## Y2LuInO (space group P4/mmm)
HSE06 results
N(E) within ~0.2 eV of EF: 0.560 states/eV per atom

## trigonal InAl2AsSb2 (space group P3m1, #156)
HSE06 results
remark: without LO-TO splitting
maximum zone-center phonon frequency (no LO-TO splitting): 334 cm⁻¹

## orthorhombic Co3NiCu2Sn2 (space group Fmmm, #69)
r2SCAN results
remark: doubtful: it relaxed to a cell whose proportions differ from the given one's by over 8%
ΔHf: 0.13 eV atom⁻¹

## trigonal InGa4AlAs6 (space group P3m1, #156)
r2SCAN results
lowest optical phonon frequency at Γ (imaginary shown as negative): 35.32 cm⁻¹
κl,avg (300 K): 21.28 W/m·K
basal-plane (⊥ c) lattice thermal conductivity at T = 300 K: 25.21 W/m·K
average lattice thermal conductivity of the isotopically pure crystal at 300 K: 21.58 W/m·K